First-principles data

When NbWSiC3 (P3m1) (under biaxial strain of -1.6% in the (10-10) plane) is calculated with DFT (LDA), the density of states N(E) averaged over approximately EF ± 0.2 eV is 0.433 states/eV per atom, the E_strained − E_unstrained is 8.904 meV atom⁻¹ and the average of the two in-plane principal stresses (tension taken as positive) is -7.309 GPa.
We ran AM05 on SrMgAgSn2 (I-4m2) (+3% strain along [001], no Poisson relaxation) and found that its density of states N(E) averaged over approximately EF ± 0.2 eV is 0.226 states/eV per atom, its E_strained − E_unstrained is 6.569 meV atom⁻¹ and its axial stress under uniaxial loading (tensile positive) is 2.526 GPa.
We ran optB86b-vdW on CaPdAg4 (F-43m) and found that its density of states N(E) averaged over approximately EF ± 0.2 eV is 0.267 states/eV per atom.
We ran DFT-PBEsol on Ru7Al2 (P-3m1) (lattice parameters set to Fe7Al2 values) and found that its density of states N(E) averaged over approximately EF ± 0.2 eV is 0.820 states/eV per atom, its spin polarization near EF is -5.02 % and its highest spin magnetic moment among all atomic sites is 0.595 Bohr magnetons.
We ran HISS on PtTe (R-3m) (under biaxial strain of -0.8% in the (0001) plane) and found that its density of states N(E) averaged over approximately EF ± 0.2 eV is 0.372 states/eV per atom and its average Fermi velocity is 9.714 10⁵ m/s.
When CsCl-type ruthenium aluminide is calculated with HSEsol, the density of states N(E) averaged over approximately EF ± 0.2 eV is 0.611 states/eV per atom and the average Fermi velocity is 6.928 10⁵ m/s.
We ran HISS+SOC on Mg2ScPd2 (C2/m) (remark: doubtful: it relaxed to a cell whose proportions differ from the given one's by over 8%) and found that its density of states N(E) averaged over approximately EF ± 0.2 eV is 0.327 states/eV per atom.
When RhNiAl2 (Cm) is calculated with rev-vdW-DF2, the density of states N(E) averaged over approximately EF ± 0.2 eV is 0.397 states/eV per atom and the average Fermi velocity is 4.786 10⁵ m/s.
When TiCuZn (P4mm) is calculated with HISS, the density of states N(E) averaged over approximately EF ± 0.2 eV is 0.564 states/eV per atom.
When Au2B (P63/mmc) is calculated with DFT-HSE06, the density of states N(E) averaged over approximately EF ± 0.2 eV is 0.235 states/eV per atom.
When Sc2Co2MnFeGe4 (C222) is calculated with DFT-PBEsol (remark: not the ground state), the density of states N(E) averaged over approximately EF ± 0.2 eV is 0.680 states/eV per atom, the spin polarization near EF is -16.85 % and the highest spin magnetic moment among all atomic sites is 2.215 Bohr magnetons.
When φ-AgIn2 (under biaxial strain of -3% in the (001) plane) is calculated with DFT-PBEsol, the density of states N(E) averaged over approximately EF ± 0.2 eV is 0.372 states/eV per atom and the average of the two in-plane principal stresses (tension taken as positive) is -3.631 GPa.
When LaY2In3 (P4/mmm) is calculated with DFT-HSE06, the density of states N(E) averaged over approximately EF ± 0.2 eV is 0.427 states/eV per atom, the Hill shear modulus is 28.90 GPa, the E_Hill is 74.27 GPa, the stiffness matrix element C11 is 73.92 GPa, the stiffness matrix element C12 is 47.97 GPa and the stiffness matrix element C13 is 49.76 GPa.
When CsZn4BiAs2 (P4/mmm) (under 2 GPa pressure) is calculated with HISS+SOC, the density of states N(E) averaged over approximately EF ± 0.2 eV is 0.037 states/eV per atom.
We ran DFT-HSE06 on Ta6AlSn (Pm-3) (lattice parameters set to Ta6AlGe values) and found that its density of states N(E) averaged over approximately EF ± 0.2 eV is 1.091 states/eV per atom.
When LaAg3In2 (Cmmm) is calculated with HISS+SOC, the density of states N(E) averaged over approximately EF ± 0.2 eV is 0.374 states/eV per atom.
We ran DFT-r2SCAN on Ni3S (Cmcm) and found that its density of states N(E) averaged over approximately EF ± 0.2 eV is 0.827 states/eV per atom.
When Ta5Mo (C2/m) is calculated with DFT-HSE06, the density of states N(E) averaged over approximately EF ± 0.2 eV is 0.795 states/eV per atom, the Hill shear modulus is 78.91 GPa, the E_Hill is 210.7 GPa, the VRH Poisson's ratio is 0.335, the longitudinal sound velocity vl (polycrystalline) is 4.501 km/s and the polycrystalline transverse sound velocity is 2.241 km/s.
When dinickel germanide (Ni2Ge) (P63/mmc) (under biaxial strain of +2% in the (0001) plane) is calculated with DFT-PBEsol, the density of states N(E) averaged over approximately EF ± 0.2 eV is 0.620 states/eV per atom, the E_strained − E_unstrained is 12.32 meV atom⁻¹ and the average of the two in-plane principal stresses (tension taken as positive) is 8.337 GPa.
We ran mBEEF on Sc2ZrRu3Si3 (Amm2) and found that its density of states N(E) averaged over approximately EF ± 0.2 eV is 0.326 states/eV per atom.
When hcp aluminum (P63/mmc) (+1.6% strain along [0001], no Poisson relaxation) is calculated with LDA (VWN), the density of states N(E) averaged over approximately EF ± 0.2 eV is 0.410 states/eV per atom and the average Fermi velocity is 15.27 10⁵ m/s.
We ran HSE12s on Pt7Sn (Fm-3m) and found that its density of states N(E) averaged over approximately EF ± 0.2 eV is 0.885 states/eV per atom.
We ran WC on Y2AuAg (Fm-3m) and found that its density of states N(E) averaged over approximately EF ± 0.2 eV is 0.609 states/eV per atom and its average Fermi velocity is 4.370 10⁵ m/s.
When NiAs-type NiTe (P63/mmc) is calculated with DFT-r2SCAN, the density of states N(E) averaged over approximately EF ± 0.2 eV is 0.552 states/eV per atom and the average Fermi velocity is 5.170 10⁵ m/s.